compound  symmetry  case  functional  remark  result
CoFe6(0001) surface  R-3m  5.7 Å thick layer  PBEsol  -  near-Fermi-level density of states (DOS, window half-width ≈ 0.2 eV) 1.121 states/eV per atom; spin polarization around the Fermi energy -33.00 %; maximum local spin moment 2.864 μ_B
BiHfTe  R-3m  2D sheet, 4-layer-thick film  optB88-vdW  -  near-Fermi-level density of states (DOS, window half-width ≈ 0.2 eV) 0.479 states/eV per atom
Fe3W  Pm-3m  -  LDA (VWN)  -  near-Fermi-level density of states (DOS, window half-width ≈ 0.2 eV) 1.315 states/eV per atom; mean Fermi speed 2.737 10⁵ m/s; spin polarization around the Fermi energy -26.06 %; maximum local spin moment 0.446 μ_B
PtAu  Cmmm  (100) surface, 8.3 Å film  LDA  doubtful  near-Fermi-level density of states (DOS, window half-width ≈ 0.2 eV) 0.978 states/eV per atom
Sn2Au2Sr3(001) surface  C2/m  15.1 Å thick layer  r2SCAN+D3(BJ)-ATM  -  near-Fermi-level density of states (DOS, window half-width ≈ 0.2 eV) 0.767 states/eV per atom
Zr5TiC6  C2/m  (100) surface, 13.8 Å film  HSE06  -  near-Fermi-level density of states (DOS, window half-width ≈ 0.2 eV) 0.101 states/eV per atom
CuPt5  C2/m  -  optB88-vdW  -  near-Fermi-level density of states (DOS, window half-width ≈ 0.2 eV) 1.177 states/eV per atom
Ru2SrGeAs(100) surface  I4mm  6.3 Å thick layer  MS-PBEl  -  near-Fermi-level density of states (DOS, window half-width ≈ 0.2 eV) 0.861 states/eV per atom